Within r²SCAN, BaAl2O4 (space group P6322) is found to have an incompressibility of 94 GPa.

AlBaBO4 (space group R3) was studied in r²SCAN, where its incompressibility equals 106 GPa.

Within r²SCAN, YRbTe2 (space group P63/mmc) is found to have an incompressibility of 30 GPa.

Within r2SCAN+rVV10, Ga4Tb3Pr2 (space group Pnma) is found to have an incompressibility of 64 GPa.